Calculated properties

According to PBE0-D3(BJ)//ωB97X-D3(BJ), gaseous Co(EtCp)H (name: (ethylcyclopentadienyl)hydridocobalt) (remark: not checked against measurements) has an IE_v of 8.00 eV, an adiabatic IE with rearrangement upon ionization of 7.24 eV, a vertical first electron affinity of 0.75 eV, an EA (adiabatic) of 0.94 eV and a VDE of the anion of 0.98 eV.